DFT results

an optimally tuned hybrid (PBE-based) run on Ge2SiC3 [Cmc21] finished: tuned share of exact exchange at short range = 23.1 %, spread of the Wannier function that it's tuned on = 2.46 Å²
an optimally tuned hybrid (PBE-based) run on Rb2NaScI6 [Fm-3m] finished: tuned share of exact exchange at short range = 48.8 %, spread of the Wannier function that it's tuned on = 2.42 Å²
an optimally tuned hybrid (PBE-based) run on IScTe [#59] finished: tuned share of exact exchange at short range = 29.6 %, spread of the Wannier function that it's tuned on = 3.21 Å²
an optimally tuned hybrid (PBE-based) run on AuNbRb₂S₄ [#11] finished: tuned share of exact exchange at short range = 23.3 %, spread of the Wannier function that it's tuned on = 2.52 Å²
an optimally tuned hybrid (PBE-based) run on Bi₂O₂S [#58] finished: tuned share of exact exchange at short range = 19.9 %, spread of the Wannier function that it's tuned on = 3.31 Å²
an optimally tuned hybrid (PBE-based) run on I₆Pb₂Sr [#162] finished: tuned share of exact exchange at short range = 38.8 %, spread of the Wannier function that it's tuned on = 3.51 Å²
an optimally tuned hybrid (PBE-based) run on Ge₂I₂Te [#164] finished: tuned share of exact exchange at short range = 20.7 %, spread of the Wannier function that it's tuned on = 5.71 Å²
an optimally tuned hybrid (PBE-based) run on ClCsHI [#127] finished: tuned share of exact exchange at short range = 47.8 %, spread of the Wannier function that it's tuned on = 6.08 Å²
an optimally tuned hybrid (PBE-based) run on orthorhombic SrSnO3 [Pnma] finished: tuned share of exact exchange at short range = 25.1 %, spread of the Wannier function that it's tuned on = 1.14 Å²
an optimally tuned hybrid (PBE-based) run on As₂BaInK [#46] finished: tuned share of exact exchange at short range = 26.0 %, spread of the Wannier function that it's tuned on = 3.57 Å²
an optimally tuned hybrid (PBE-based) run on BiCaIS₂ [#12] finished: tuned share of exact exchange at short range = 45.3 %, spread of the Wannier function that it's tuned on = 2.94 Å²
an optimally tuned hybrid (PBE-based) run on GeK₂Se₄Zn [#82] finished: tuned share of exact exchange at short range = 34.1 %, spread of the Wannier function that it's tuned on = 2.33 Å²
an optimally tuned hybrid (PBE-based) run on SrHfSeS2 [Pnma] finished: tuned share of exact exchange at short range = 35.0 %, spread of the Wannier function that it's tuned on = 2.65 Å²
an optimally tuned hybrid (PBE-based) run on Sr2AlSbO6 [I4/mmm] finished: tuned share of exact exchange at short range = 31.6 %, spread of the Wannier function that it's tuned on = 1.15 Å²
an optimally tuned hybrid (PBE-based) run on Rb₂Se₃ [#36] finished: tuned share of exact exchange at short range = 37.5 %, spread of the Wannier function that it's tuned on = 4.29 Å²